First-principles data

When an O atom (bonded to 2 In and 2 Zn at 2.00 to 2.37 Å) in a-In–Ga–Zn–O with cation ratio In:Ga:Zn = 1:1:4 (defect-free, quenched sample 6) is calculated with LAK on r2SCAN geometries (remark: such values missed their lab check; a learned potential made the glass), the quadrupole coupling C_Q of ¹⁷O is 2.62 MHz.
When a bilayer of GaSe-type GaInS2 (S-Ga-In-S from the bottom) midway between AbbA BaaB and AbbA CbbC stacking (sites lettered from the bottom, anions in capitals) is calculated with r2SCAN+rVV10 (remark: not checked against measurements), the energy relative to AbbA BaaB stacking is 16.70 meV per unit cell, the interlayer spacing between the facing atomic planes is 3.225 Å and the electrostatic potential step (vacuum above minus below) is -782.9 mV.
We ran HSE06 at r2SCAN's lattice on V_O-H_i in wurtzite beryllium oxide (charge +1, C3v symmetry, local vibrational mode: the 2nd highest of 2) (remark: the H fills the vacancy; may lie within the host's longitudinal optical band) and found that its harmonic wavenumber is 1111 cm-1.
We ran PBE0-D3(BJ)/SMD//B3LYP-D4 on the cleavage of the Si–O bond by H3PO4 in water for the Si(OSiH3)2(OCH3)-OSiH3 cluster model of SiO2 (3 further explicit waters, etchant at 1 mol/L, associative path) (remark: this method missed its lab check) and found that its Gibbs energy of the product complex relative to the separated reactants (25 °C) is 22.6 kJ/mol.
We ran DD-PBE0 on HSE06 geometries on Cu on Zn's site next to Sn on Zn's site in wurtzite ZnO (P63mc) (charge +2, spin 1/2, about C1 symmetry, nucleus: Cu with 4 O at 1.89 to 2.30 Å, part of the defect and with the most spin) (remark: transition-metal guests' couplings missed their lab check; the orbital term is left out, and may be large) and found that its axial ⁶³Cu hyperfine coupling b (A∥ = a + 2b) is -282 MHz.
When gaseous AsOBr2 (name: dibromooxoarsenic) is calculated with G0W0@ωB97X-D3(BJ)//ωB97X-D3(BJ) (remark: not checked against measurements), the binding energy of occupied level 1 (counted from the highest, with levels of like energy grouped) is 10.2 eV, the binding energy of occupied level 2 (counted from the highest, with levels of like energy grouped) is 11.1 eV, the binding energy of occupied level 3 (counted from the highest, with levels of like energy grouped) is 11.2 eV, the binding energy of occupied level 4 (counted from the highest, with levels of like energy grouped) is 11.2 eV, the binding energy of occupied level 5 (counted from the highest, with levels of like energy grouped) is 11.5 eV and the binding energy of occupied level 6 (counted from the highest, with levels of like energy grouped) is 11.7 eV.
When the gas-phase reaction AlMeCl2(OH2) → AlMeCl2 + H2O is calculated with a collision-limit estimate on CCSD(T)//PBE0-D3(BJ) (remark: not checked against measurements), the log10 of an upper bound on the high-pressure rate constant in s⁻¹ (200 °C) is 7.0, the log10 of an upper bound on the high-pressure rate constant in s⁻¹ (300 °C) is 8.8 and the log10 of an upper bound on the high-pressure rate constant in s⁻¹ (400 °C) is 10.0.
When a surface Pt atom (bonded to 9 Pt, and to C and Mo of the adsorbate; 0.1 Å above the adsorbate-free surface's top heavy atom; one of 2 alike) beside reacted Mo(CO)6 (split into C5MoO5 (on Pt) and CO (on Pt)) on bare Pt(111) surface (coverage 0.94 per nm²) is calculated with RPBE ΔSCF on r2SCAN+rVV10 geometries (remark: its lab check passed, but had no case like this; other products may be lower), the core-level Pt 4f7/2 binding energy (from the Fermi level, calibrated to one measured line) is 71.32 eV and the core-level Pt 4f7/2 binding-energy shift (relative to the substrate's own line) is 0.26 eV.
We ran LAK on r2SCAN geometries on an O atom (bonded to 1 In and 2 Ga at 1.84 to 2.05 Å) in amorphous In-Ga-O with In:Ga = 1:1 (defect-free, quenched sample 8) (remark: such values missed their lab check; a learned potential made the glass) and found that its quadrupole coupling C_Q of ¹⁷O is 4.87 MHz.
We ran r2SCAN on SiGe (F-43m) with a substitutional vanadium concentration of 1.5×10²¹ cm⁻³ (6.25% of the silicon sublattice) (ordered alloy, periodic array of neutral dopants, at the undoped r2SCAN lattice, no spin-orbit coupling) (remark: not checked against measurements) and found that its Fermi level below the valence band edge (undoped host with as many holes in jellium) is 0.448 eV.
We ran r2SCAN on a Si dangling bond (backed by three N) with added Br near the interface of SiO2 on Si3N4 (6.8 Å into the amorphous Si3N4 from interface 1) (remark: one site in one model; one charge is only metastable; the glass itself may hold the carrier; a lower structure may be missing; the same calculation in HSE06 missed its lab check) and found that its transition level above valence band of amorphous Si3N4 (+1/0) is -0.08 eV.
We ran optB88-vdW//rev-vdW-DF2 on SiH3CH3 adsorbed on Si-terminated tetragonal WSi2(112) precovered with 9.6 CO per nm² (1.24 nm² cell) (remark: the same calculation in rev-vdW-DF2 missed its lab check on clean surfaces; the surface itself rearranges; the layer rearranges into a lower form than its reference; the layer has a lower arrangement that the search missed; the search may have missed a lower arrangement of the layer; may include a further rebuilding of the surface; the layer is metastable) and found that its adsorption energy (negative if bound) is -0.48 eV and its change in adsorption energy from the clean surface (positive if weaker) is -0.11 eV.
We ran r2SCAN on an H atom (neighbours Ga at 1.52 Å (which has 3 O), Zn at 2.18 Å (4 O); nearest O at 2.04 and 2.60 Å) at an O vacancy with one H 3.7 Å away (charge -1; as H on metal; the missing O was bonded to 1 In, 1 Ga and 2 Zn; the metals nearest to the vacant site are Ga at 1.2 Å, Ga at 1.7 Å, Ga at 2.8 Å, Zn at 3.0 Å and In at 3.3 Å) in amorphous InGaZnO4 (cooled at 3 K/ps) (remark: such values missed their lab check, which had only other elements; a learned potential made the glass; it may ionize in a larger cell; metals trap two of the electrons, and in HSE06 such forms are almost never as stable as charge +1) and found that its quadrupole coupling C_Q of ²H is 0.079 MHz and its field-gradient asymmetry η is 0.12.
When P on O's site in ZrSiO4 (I41/amd) is calculated with DD-RSH-CAM, the distance from the P atom to its nearest neighbour, O (charge +7) is 1.49 Å, the displacement of the P atom from the lattice site (charge +7) is 1.67 Å, the distance from the P atom to its nearest neighbour, O (charge +5) is 1.53 Å, the displacement of the P atom from the lattice site (charge +5) is 1.57 Å, the distance from the P atom to its nearest neighbour, O (charge +3) is 1.64 Å and the displacement of the P atom from the lattice site (charge +3) is 1.28 Å.
We ran PBEsol ΔSCF on HSE06 geometries on an O atom (bonded to 3 Hf at 2.04 to 2.16 Å; 2.2 Å from the defect's centre; 4.5 Å into the amorphous HfO2 from the SiO2/HfO2 interface nearest the channel's lower face) at an O vacancy (charge 0; 4.5 Å into the amorphous HfO2 from the SiO2/HfO2 interface nearest the channel's upper face) in a stack of HfO2/SiO2 on Si(001) (remark: atoms' shifts narrowly missed their lab check; one small model of the interface; a final state kept from drawing electrons into an empty level; includes this model's interface dipole) and found that its core-level O 1s binding-energy shift (relative to the mean line inside the amorphous SiO2 on the channel's upper face without the defect) is -1.83 eV, its initial-state part of the O 1s shift (relative to the mean line inside the amorphous SiO2 on the channel's upper face without the defect) is -0.34 eV and its final-state (screening) part of the O 1s shift (relative to the mean line inside the amorphous SiO2 on the channel's upper face without the defect) is -1.49 eV.
When O_As-V_As in zinc blende gallium arsenide (No. 216) (net spin 1 μB at charge -1 and 0 μB at charge -2, in a metastable form at charge -1) is calculated with r2SCAN + one-dimensional multiphonon theory with HSE06 coupling (remark: one charge is never the lowest (negative U); the same atoms are lower as another defect; one vibration describes it poorly; the carrier changes its orbital on the way; such values missed their lab check badly, and real capture can be far faster), the direct multiphonon capture cross-section at 300 K (electron capture at charge -1) is 1.8e-17 cm².
When the reaction of the AlN model cluster Al(OH)2(H2O)-NHAl(OH)2(H2O) with two molecules of HF in water that breaks the Al–N bond (3 further explicit waters, etchant at 1 mol/L, its parts already together, a path on which the metal first binds the new group) is calculated with ωB97M-V/C-PCM//B3LYP-D4 (remark: this method missed its lab check; includes the metal's uptake of water; the metal may hold too few waters; forms with a further bridge, which can be much lower, were left out), the Gibbs energy of the reactant complex relative to the separated reactants (25 °C) is -48.9 kJ/mol, the Gibbs energy of the first transition state relative to the separated reactants (Al-F forms, 25 °C) is -25.1 kJ/mol, the Gibbs energy of the first intermediate relative to the separated reactants (with the bond whole and a new group other than water on the metal, 25 °C) is -89.5 kJ/mol, the Gibbs energy of the second transition state relative to the separated reactants (Al-F forms, 25 °C) is -45.7 kJ/mol and the Gibbs energy of the product complex relative to the separated reactants (25 °C) is -156.4 kJ/mol.
When Mg_Ti-V_O in rutile titanium dioxide (charge -1, spin 1/2, about C1 symmetry, nucleus: O with 3 Ti at 1.88 to 2.05 Å, 2.05 Å from the atom with the most spin, mean of 2 alike) is calculated with r2SCAN on HSE06 geometries, the quadrupole coupling eQVzz/h of ¹⁷O is 1.29 MHz and the net spin on the atom (in its Voronoi cell) is 0.010 electrons.
We ran optB88-vdW//rev-vdW-DF2 on the dissociation of adsorbed CHCCHCHCHCC into adsorbed CCCHCHCHCC and H on Rh(100) (remark: not checked against measurements) and found that its reaction energy (each species adsorbed separately) is 0.33 eV.
When beryllium (Be) (No. 194) (in tension along [0001], other stresses relaxed) is calculated with r2SCAN, the strain energy (at 15% tensile strain) is 132.0 meV/atom, the strain energy (at 17.5% tensile strain) is 161.8 meV/atom, the strain energy (at 20% tensile strain) is 191.5 meV/atom, the strain energy (at 22.5% tensile strain) is 220.9 meV/atom and the strain energy (at 25% tensile strain) is 249.6 meV/atom.
When interstitial H near the SiO2/Si(001) interface (0.5 Å into the Si from interface 1, bonded to 2 Si at charge +1, bonded to 1 Si at charge -1, Fermi level at the VBM of Si, against H2 molecules) is calculated with HISS (remark: one site in one model; not checked against measurements), the formation energy (charge 0) is 1.35 eV.
When an O atom (in CHO2; bonded to C, and to La of the surface; accepting an H bond from O) of reacted HCOOH (split into CHO2 (on La) and H (on O)) on bare h-La2O3(0001) (coverage 0.83 per nm²) is calculated with r2SCAN on r2SCAN+rVV10 geometries (remark: other products may be lower), the Bader charge of O (ground state) is -1.27 e.
We ran rev-vdW-DF2 on an ordered monolayer of the sulfonic acid C10H5F17O3S (R-SO3H → RSO3* + H*, R = 1H,1H,2H,2H-perfluorodecyl, H* on a surface anion) on clean β-Ga2O3 (010) surface (2.91 molecules per nm², 2 per cell) (remark: not checked against measurements; the uncoated surface has a lower, rebuilt form) and found that its reaction energy per molecule (from the uncoated surface and the gas, negative if favourable) is -3.47 eV and its reaction energy per area (from the uncoated surface and the gas, negative if favourable) is -10.1 eV/nm².
When the reaction O-H* + InCl3 → O-InCl2* + HCl (first ligand exchange) on hydroxylated monoclinic HfO2(-111), with 2.3 terminal OH and 2.3 bridging OH per nm² (1.31 nm² cell) is calculated with HSE06-D3(BJ)//r2SCAN+rVV10 (remark: r2SCAN+rVV10 missed its lab check on barriers; no saddle was found), the activation barrier (from the adsorbed state) is 2.17 eV.